We ran HSE06, on the structure from r²SCAN on Cl2 Mg1 O4 (#5) and found that its electronic permittivity in HSE06 is 2.54.

When La2O2(C4O4) (C2/m) is calculated with HSE06, on the structure from r²SCAN, the electronic permittivity in HSE06 is 3.57.

We ran HSE06, on the structure from r²SCAN on K2 N12 Zn1 (#121) and found that its electronic permittivity in HSE06 is 2.38.

When Bi7 O18 Ta3 (#12) is calculated with HSE06, on the structure from r²SCAN, the electronic permittivity in HSE06 is 5.38.

When KLiSiF6 (P312) is calculated with HSE06, on the structure from r²SCAN+rVV10, the electronic permittivity in HSE06 is 1.77.

We ran HSE06, on the structure from r²SCAN+rVV10 on Cu1 K1 Se1 (#194) and found that its electronic permittivity in HSE06 is 5.25.

When ordered Mg0.5Cd0.5S2C2N2 (#82) is calculated with HSE06, on the structure from r²SCAN, the electronic permittivity in HSE06 is 3.01.

We ran HSE06, on the structure from r²SCAN+rVV10 on Cl3 Rb1 (#166) and found that its electronic permittivity in HSE06 is 3.28.

We ran HSE06, on the structure from r²SCAN on Nowotny–Juza LiZnAs and found that its electronic permittivity in HSE06 is 11.69.

We ran HSE06, on the structure from r²SCAN on marcasite-type RuP2 (#58) and found that its electronic permittivity in HSE06 is 15.09.

When ordered KBr0.5Cl2.5 (#12) is calculated with HSE06, on the structure from r²SCAN+rVV10, the electronic permittivity in HSE06 is 3.20.

We ran HSE06, on the structure from r²SCAN+rVV10 on B2 F7 Rb1 (#5) and found that its electronic permittivity in HSE06 is 1.71.

When K3 Lu1 O8 P2 (#164) is calculated with HSE06, on the structure from r²SCAN, the electronic permittivity in HSE06 is 2.55.